When an O atom (neighbours Zn at 1.95 Å (which has 4 O), In at 2.08 Å (5 O), In at 2.13 Å (5 O)) in low-density a-InGaZnO4 (ρ = 5.24 g/cm³) (quenched sample no. 8, free of defects, convolved with a 1 eV broadening function, energies calibrated on the observed peak of ZnO) is calculated with r2SCAN with half a core hole (remark: not checked against measurements; a learned potential made the glass), the peak cross-section of the O K-edge absorption (1st of 3 peaks) is 1.22 Mb, the peak cross-section of the O K-edge absorption (2nd of 3 peaks) is 0.92 Mb and the peak cross-section of the O K-edge absorption (3rd of 3 peaks) is 0.45 Mb. We ran r2SCAN with half a core hole on the mean spectrum of 56 random O atoms in a-InZnO (In:Zn = 1:3) (non-defective, convolved with a 1 eV broadening function, energies calibrated using the peak observed for ZnO) (remark: not checked against measurements; a learned potential made the glass) and found that its peak cross-section of the O K-edge absorption (the only peak) is 0.96 Mb. We ran LAK with a full core hole on r2SCAN geometries on an O atom (neighbours Ga at 1.91 Å (which has 5 O), In at 2.10 Å (6 O), In at 2.18 Å (6 O), In at 2.20 Å (6 O)) in In-Ga-Zn oxide (amorphous, 3:2:1 metal atomic ratio) (quenched sample no. 5, free of defects, convolved with a 1 eV broadening function, energies calibrated on the observed peak of ZnO) (remark: not checked against measurements; a learned potential made the glass) and found that its peak cross-section of the O K-edge absorption (1st of 3 peaks) is 1.06 Mb, its peak cross-section of the O K-edge absorption (2nd of 3 peaks) is 0.85 Mb and its peak cross-section of the O K-edge absorption (3rd of 3 peaks) is 0.68 Mb. When an O atom (neighbours Zn at 1.91 Å (which has 4 O), Zn at 1.97 Å (5 O), Zn at 2.05 Å (5 O), In at 2.06 Å (5 O)) in In-Ga-Zn oxide (amorphous, 5:1:6 metal atomic ratio) (quenched sample no. 5, free of defects, convolved with a 1 eV broadening function, energies calibrated on the observed peak of ZnO) is calculated with r2SCAN with half a core hole (remark: not checked against measurements; a learned potential made the glass), the peak cross-section of the O K-edge absorption (the only peak) is 1.24 Mb. When an O atom (neighbours Ga at 1.91 Å (which has 6 O), Ga at 1.93 Å (5 O), In at 2.16 Å (5 O)) in a-InGaO (In:Ga = 2:1) (quenched sample no. 2, free of defects, convolved with a 1 eV broadening function, energies calibrated on the observed peak of ZnO) is calculated with r2SCAN with half a core hole (remark: not checked against measurements; a learned potential made the glass), the peak cross-section of the O K-edge absorption (1st of 2 peaks) is 0.95 Mb and the peak cross-section of the O K-edge absorption (2nd of 2 peaks) is 1.12 Mb. When an O atom (neighbours Zn at 1.96 Å (which has 4 O), Zn at 1.98 Å (4 O), Zn at 1.99 Å (4 O), In at 2.09 Å (5 O)) in a-InZnO (In:Zn = 1:2) (quenched sample no. 4, free of defects, convolved with a 1 eV broadening function, energies calibrated on the observed peak of ZnO) is calculated with LAK with a full core hole on r2SCAN geometries (remark: not checked against measurements; a learned potential made the glass), the peak cross-section of the O K-edge absorption (1st of 3 peaks) is 0.83 Mb, the peak cross-section of the O K-edge absorption (2nd of 3 peaks) is 0.94 Mb and the peak cross-section of the O K-edge absorption (3rd of 3 peaks) is 0.75 Mb. We ran r2SCAN with a full core hole on an O atom (neighbours Zn at 1.93 Å (which has 4 O), Zn at 1.97 Å (4 O), Zn at 1.98 Å (4 O), In at 2.40 Å (5 O); 3.06 Å from the defect) at an O vacancy (charge 0; the missing O was bonded to 3 In and 1 Zn; nearest metals Zn at 1.7 Å, In at 2.0 Å, In at 2.2 Å, In at 2.8 Å and Zn at 3.0 Å) in In-Ga-Zn oxide (amorphous, 5:1:3 metal atomic ratio) (smeared by 1 eV, energy axis anchored to the peak position measured for ZnO) (remark: not checked against measurements; a learned potential made the glass; it may ionize in a larger cell) and found that its peak cross-section of the O K-edge absorption (1st of 4 peaks) is 0.86 Mb, its peak cross-section of the O K-edge absorption (2nd of 4 peaks) is 0.76 Mb, its peak cross-section of the O K-edge absorption (3rd of 4 peaks) is 0.61 Mb and its peak cross-section of the O K-edge absorption (4th of 4 peaks) is 0.40 Mb. When an O atom (neighbours Ga at 1.87 Å (which has 4 O), Ga at 1.95 Å (6 O), In at 2.14 Å (5 O)) in a-InGaO (In:Ga = 1:2) (quenched sample no. 7, free of defects, convolved with a 1 eV broadening function, energies calibrated on the observed peak of ZnO) is calculated with r2SCAN with a full core hole (remark: not checked against measurements; a learned potential made the glass), the peak cross-section of the O K-edge absorption (1st of 3 peaks) is 1.21 Mb, the peak cross-section of the O K-edge absorption (2nd of 3 peaks) is 0.76 Mb and the peak cross-section of the O K-edge absorption (3rd of 3 peaks) is 0.48 Mb. When an O atom (neighbours Ga at 1.82 Å (which has 4 O), Zn at 1.94 Å (4 O), Zn at 1.96 Å (4 O)) in amorphous Ga-Zn oxide (Ga:Zn = 1:2) (defect-free, quenched sample 4, 1 eV broadening, energy scale calibrated to ZnO's measured peak) is calculated with LAK with a full core hole on r2SCAN geometries (remark: not checked against measurements; a learned potential made the glass), the peak cross-section of the O K-edge absorption (1st of 3 peaks) is 0.95 Mb, the peak cross-section of the O K-edge absorption (2nd of 3 peaks) is 0.85 Mb and the peak cross-section of the O K-edge absorption (3rd of 3 peaks) is 0.49 Mb. When an O atom (neighbours Ga at 1.82 Å (which has 4 O), Zn at 1.97 Å (4 O), In at 2.05 Å (5 O)) in In-Ga-Zn oxide (amorphous, 1:2:1 metal atomic ratio) (quenched sample no. 6, free of defects, convolved with a 1 eV broadening function, energies calibrated on the observed peak of ZnO) is calculated with r2SCAN with a full core hole (remark: not checked against measurements; a learned potential made the glass), the peak cross-section of the O K-edge absorption (1st of 2 peaks) is 1.09 Mb and the peak cross-section of the O K-edge absorption (2nd of 2 peaks) is 0.68 Mb. We ran r2SCAN with half a core hole on the mean spectrum of 8 random O atoms in a-InGaO (In:Ga = 3:1) (quenched sample no. 8, free of defects, convolved with a 1 eV broadening function, energies calibrated on the observed peak of ZnO) (remark: not checked against measurements; a learned potential made the glass) and found that its peak cross-section of the O K-edge absorption (1st of 2 peaks) is 0.94 Mb and its peak cross-section of the O K-edge absorption (2nd of 2 peaks) is 0.89 Mb. We ran r2SCAN with half a core hole on the mean spectrum of 64 random O atoms in non-crystalline Ga2O3 (non-defective, convolved with a 1 eV broadening function, energies calibrated using the peak observed for ZnO) (remark: not checked against measurements; a learned potential made the glass) and found that its peak cross-section of the O K-edge absorption (1st of 2 peaks) is 0.99 Mb and its peak cross-section of the O K-edge absorption (2nd of 2 peaks) is 0.96 Mb.